a-InGaZnO4 cooled at a rate of 270 × 10¹² K/s, Ga atom (bonded to 5 O; 2.28 Å from the defect) at interstitial H (charge -1; as a hydroxyl; nearest metals Zn at 2.1 Å, Ga at 2.3 Å, Ga at 2.5 Å, In at 2.9 Å and In at 3.2 Å) | HSE06 on r2SCAN geometries (remark: such values missed their lab check; a learned potential made the glass; metals trap two of the electrons, and in HSE06 such forms are almost never as stable as charge +1; includes a lasting rearrangement of the glass) | C_Q (e²qQ/h) of ⁷¹Ga 19.5 MHz